- electron-impact fragmentation of WO2(OH)2 gas into the positive ion WO2(OH)⁺ and the negative ion OH⁻: B2GP-PLYP-D3(BJ)//ωB97X-D3(BJ) (remark: not checked against measurements) thermochemical threshold at 0 K 12.35 eV
- reaction Ti(NH2)3(g) + e⁻ → Ti(NH2)2⁺(g) + NH2(g) + 2e⁻: r²SCAN-D4//ωB97X-D3(BJ) (remark: not checked against measurements) thermochemical threshold at 0 K 10.37 eV